Simulation summary

Compound & Case & Functional & Remark & Result \\
\hline
a Si dangling bond (backed by two O and one Si) near the interface of SiO2 on Si(110) & 1.4 Å into the amorphous SiO2 from interface 1, total charge -1, reaction: Si-H + H in a bond of the channel → bare Si + H2 & HISS + transition-state theory with a kT/h prefactor & one path at one site in one model; the bonds that change differ from those named; the same calculation in HSE06 missed its lab check & log10 of the zero-point-corrected forward rate per second (at 125 °C) -10.5; log10 of the zero-point-corrected forward rate per second (at 400 °C) -0.7 \\
normal Zn-O bond near the interface of a-HfO$_{2}$ on a-InGaZn$_{4}$O$_{7}$ & 0.2 Å into the amorphous HfO2 from interface 1, total charge 0, reaction: among the atoms of Zn-O + H2O, a step that breaks O-Hf and O-H and forms Ga-O, Zn-O, Zn-O, O-Hf and O-H & HISS + transition-state theory with a kT/h prefactor & one path at one site in one model; a more direct path may be much lower; an end point may not be fully relaxed; not checked against measurements & log10 of the zero-point-corrected forward rate per second (at 125 °C) 3.1; log10 of the zero-point-corrected forward rate per second (at 400 °C) 7.4 \\
interface-adjacent O vacancy for o-Hf$_{0.5}$Zr$_{0.5}$O$_{2}$(100) on a-SiO$_{2}$ & 1.8 Å into the amorphous SiO2 from interface 1, total charge 0, reaction: Si-Si + H2 → Si-H + H-Si & r2SCAN+rVV10 + transition-state theory with a kT/h prefactor & one path at one site in one model; not checked against measurements & log10 of the zero-point-corrected forward rate per second (at 125 °C) -17.0; log10 of the zero-point-corrected forward rate per second (at 400 °C) -4.6 \\
•Si≡Si3 defect near the HfSiO$_{4}$/Si(001) interface & 0.5 Å into the Si from interface 2, the lower (001) face of Si against HfSiO4, total charge 0, reaction: Si• + H2 → Si-H + H & LC-ωPBE + transition-state theory with a kT/h prefactor & one path at one site in one model; the released atom ends up bonded, not free; an end point may not be fully relaxed; more than one step, with one saddle converged; the same calculation in HSE06 missed its lab check & log10 of the zero-point-corrected forward rate per second (at 125 °C) 1.6; log10 of the zero-point-corrected forward rate per second (at 400 °C) 6.4 \\
•Si≡Si3 defect near the HfO$_{2}$/Si(001) interface & 0.7 Å into the Si from interface 2, the lower (001) face of Si against HfO2, total charge 0, reaction: Si• + H2O → Si-OH + H & RPBE + transition-state theory with a kT/h prefactor & one path at one site in one model; the released atom ends up bonded, not free; an end point may not be fully relaxed; more than one step, with one saddle converged; not checked against measurements & log10 of the zero-point-corrected forward rate per second (at 125 °C) 10.6; log10 of the zero-point-corrected forward rate per second (at 400 °C) 11.8 \\
a regular As-As bond near the interface of Al2O3 on As-terminated In0.5Ga0.5As(001) & 1.2 Å into the In0.5Ga0.5As from interface 2, the lower As-terminated (001) face of In0.5Ga0.5As against Al2O3, total charge 0, reaction: As-As + H2 → As-H + H-As & HSE06 + transition-state theory with a kT/h prefactor & one path at one site in one model; a higher saddle may be missing; more than one step, with one saddle converged; not checked against measurements & log10 of the zero-point-corrected forward rate per second (at 125 °C) 1.9; log10 of the zero-point-corrected forward rate per second (at 400 °C) 6.6; log10 of the zero-point-corrected reverse rate per second (at 125 °C) 1.3; log10 of the zero-point-corrected reverse rate per second (at 400 °C) 6.3 \\
near-interface N dangling bond with three Ga back bonds for Si$_{3}$N$_{4}$ on polar-oriented GaN & 0.9 Å into the GaN from interface 2, the N face, (000-1), of GaN against Si3N4, total charge 0, reaction: N-H → bare N + H on a nearby anion & r2SCAN + transition-state theory with a kT/h prefactor & one path at one site in one model; not checked against measurements & log10 of the zero-point-corrected forward rate per second (at 125 °C) 9.1; log10 of the zero-point-corrected forward rate per second (at 400 °C) 10.9; log10 of the zero-point-corrected reverse rate per second (at 125 °C) 10.6; log10 of the zero-point-corrected reverse rate per second (at 400 °C) 11.8 \\
O vacancy near the amorphous SiO$_{2}$/amorphous InGaZnO$_{4}$ interface (model 2) & 1.8 Å into the amorphous SiO2 from interface 1, total charge 0, reaction: Si-Si + HCl → Si-Cl + H-Si & RPBE + transition-state theory with a kT/h prefactor & one path at one site in one model; may include a change elsewhere in the stack; not checked against measurements & log10 of the zero-point-corrected forward rate per second (at 125 °C) 8.1; log10 of the zero-point-corrected forward rate per second (at 400 °C) 10.3; log10 of the zero-point-corrected reverse rate per second (at 125 °C) -22.8; log10 of the zero-point-corrected reverse rate per second (at 400 °C) -8.0 \\